[r2SCAN+rVV10//rev-vdW-DF2] reaction Ti(CH3)2Cp2(g) + SiH3CH3(g) → TiSi(s) + 16/7 CpH(g) + H2(g) + 11/7 CH4(g) (remark: this method missed its lab check, putting depositions too far uphill): electronic contribution to the reaction energy = 0.63 eV, Gibbs free energy change at 200 °C for gaseous reactants and products each at 1 bar = -1.21 eV, Gibbs free energy change at 300 °C for gaseous reactants and products each at 1 bar = -1.57 eV, Gibbs free energy change at 400 °C for gaseous reactants and products each at 1 bar = -1.92 eV
[r2SCAN+rVV10//rev-vdW-DF2] the reaction Ti(N(CH3)2)3Cp(g) + 2 SiH4(g) → TiSi2(s) + CpH(g) + 3 CH3NCH2(g) + 5 H2(g) (remark: this method missed its lab check, putting depositions too far uphill): electronic contribution to the reaction energy = 4.53 eV, Gibbs free energy change at 200 °C for gaseous reactants and products each at 1 bar = 0.09 eV, Gibbs free energy change at 300 °C for gaseous reactants and products each at 1 bar = -0.71 eV, Gibbs free energy change at 400 °C for gaseous reactants and products each at 1 bar = -1.52 eV
[r2SCAN+rVV10//rev-vdW-DF2] the reaction Co(iPr-amd)2(g) + 17/10 SiH4(g) → Co(s) + 17/10 SiH3N(C(CH3)(NCH(CH3)2))(CH(CH3)2)(g) + 1/4 CH3CH2CH3(g) + 3/5 HCN(g) + 21/20 CH4(g), iPr-amd: N,N'-diisopropylacetamidinate (remark: this method missed its lab check, putting depositions too far uphill): electronic contribution to the reaction energy = -1.47 eV, Gibbs free energy change at 200 °C for gaseous reactants and products each at 1 bar = -2.23 eV, Gibbs free energy change at 300 °C for gaseous reactants and products each at 1 bar = -2.40 eV, Gibbs free energy change at 400 °C for gaseous reactants and products each at 1 bar = -2.57 eV
[rev-vdW-DF2] Ni(CO)4(g) + 2 O2(g) → Ni(s) + 4 CO2(g) (remark: this method missed its lab check, putting depositions too far uphill): electronic contribution to the reaction energy = -9.93 eV, Gibbs free energy change at 200 °C for gaseous reactants and products each at 1 bar = -10.03 eV, Gibbs free energy change at 300 °C for gaseous reactants and products each at 1 bar = -10.07 eV, Gibbs free energy change at 400 °C for gaseous reactants and products each at 1 bar = -10.11 eV
[RPBE//rev-vdW-DF2] reaction HfBr4(g) + 3/2 (CH3)3CNH2(g) → HfN(s) + CH3C(CH2)CH3(g) + 1/2 CH3C(CH3)NH(g) + 1/4 C2H4(g) + 4 HBr(g) (remark: this method missed its lab check, putting depositions too far uphill): electronic contribution to the reaction energy = 4.43 eV, Gibbs free energy change at 200 °C for gaseous reactants and products each at 1 bar = 1.71 eV, Gibbs free energy change at 300 °C for gaseous reactants and products each at 1 bar = 1.26 eV, Gibbs free energy change at 400 °C for gaseous reactants and products each at 1 bar = 0.82 eV
[rev-vdW-DF2] reaction Cu(hfac)(vtms)(g) + 3/2 (CH3)3CNH2(g) → Cu(s) + 1/2 Hhfac(g) + vtms(g) + 3/2 CH3C(CH2)CH3(g) + 3/2 HCN(g) + CO(g) + 3 HF(g), Hhfac: hexafluoroacetylacetone (enol), hfac: hexafluoroacetylacetonate, vtms: vinyltrimethylsilane, SiC5H12 (remark: this method missed its lab check, putting depositions too far uphill): electronic contribution to the reaction energy = 3.70 eV, Gibbs free energy change at 200 °C for gaseous reactants and products each at 1 bar = -1.43 eV, Gibbs free energy change at 300 °C for gaseous reactants and products each at 1 bar = -2.40 eV, Gibbs free energy change at 400 °C for gaseous reactants and products each at 1 bar = -3.36 eV
[optB88-vdW//rev-vdW-DF2] reaction Co(iPr-dad)2(g) + SiH4(g) → CoSi(s) + iPr-dad(g) + CH3CH(CH3)NCCHNC(CH3)CH3(g) + 3 H2(g), iPr-dad: 1,4-diisopropyl-1,4-diazabutadiene (remark: this method missed its lab check, putting depositions too far uphill): electronic contribution to the reaction energy = 1.12 eV, Gibbs free energy change at 200 °C for gaseous reactants and products each at 1 bar = -1.37 eV, Gibbs free energy change at 300 °C for gaseous reactants and products each at 1 bar = -1.82 eV, Gibbs free energy change at 400 °C for gaseous reactants and products each at 1 bar = -2.27 eV
[rev-vdW-DF2] the reaction 2 NiCp2(g) + 3 [Al(CH3)2Cl]2(g) + 31/6 H2(g) → Ni2Al3(s) + 3 Al(CH3)Cl2(g) + 4 CpH(g) + 2/3 C2H4(g) + 23/3 CH4(g) (remark: this method missed its lab check, putting depositions too far uphill): electronic contribution to the reaction energy = -5.00 eV, Gibbs free energy change at 200 °C for gaseous reactants and products each at 1 bar = -7.64 eV, Gibbs free energy change at 300 °C for gaseous reactants and products each at 1 bar = -8.31 eV, Gibbs free energy change at 400 °C for gaseous reactants and products each at 1 bar = -8.92 eV
[optB88-vdW//rev-vdW-DF2] the reaction ScCp3(g) + SiH4(g) → ScSi(s) + 3 CpH(g) + 1/2 H2(g) (remark: this method missed its lab check, putting depositions too far uphill): electronic contribution to the reaction energy = 1.59 eV, Gibbs free energy change at 200 °C for gaseous reactants and products each at 1 bar = 0.52 eV, Gibbs free energy change at 300 °C for gaseous reactants and products each at 1 bar = 0.28 eV, Gibbs free energy change at 400 °C for gaseous reactants and products each at 1 bar = 0.05 eV
[optB88-vdW//rev-vdW-DF2] the reaction 4 ZrCpCl3(g) + 6 H2(g) + 2 SiH4(g) → ZrSi2(s) + 3 ZrCl4(g) + 10 C2H4(g) (remark: this method missed its lab check, putting depositions too far uphill): electronic contribution to the reaction energy = 3.12 eV, Gibbs free energy change at 200 °C for gaseous reactants and products each at 1 bar = 2.45 eV, Gibbs free energy change at 300 °C for gaseous reactants and products each at 1 bar = 2.08 eV, Gibbs free energy change at 400 °C for gaseous reactants and products each at 1 bar = 1.73 eV
[RPBE//rev-vdW-DF2] the reaction Ti(CH3CH(CH3)O)4(g) + NH3(g) → TiN(s) + 3 CH3C(CH3)O(g) + CH3CH2CH3(g) + 3/2 H2(g) + H2O(g) (remark: this method missed its lab check, putting depositions too far uphill): electronic contribution to the reaction energy = 2.15 eV, Gibbs free energy change at 200 °C for gaseous reactants and products each at 1 bar = -1.75 eV, Gibbs free energy change at 300 °C for gaseous reactants and products each at 1 bar = -2.43 eV, Gibbs free energy change at 400 °C for gaseous reactants and products each at 1 bar = -3.11 eV
[RPBE//rev-vdW-DF2] reaction Mo(acac)3(g) + 3/4 (CH3)3CNH2(g) → Mo(s) + 3/4 CH3C(CH2)CH3(g) + 3/4 CH3CN(g) + 21/4 C2H4(g) + 3 CO2(g), acac: acetylacetonate (remark: this method missed its lab check, putting depositions too far uphill): electronic contribution to the reaction energy = 3.35 eV, Gibbs free energy change at 200 °C for gaseous reactants and products each at 1 bar = -3.21 eV, Gibbs free energy change at 300 °C for gaseous reactants and products each at 1 bar = -4.45 eV, Gibbs free energy change at 400 °C for gaseous reactants and products each at 1 bar = -5.68 eV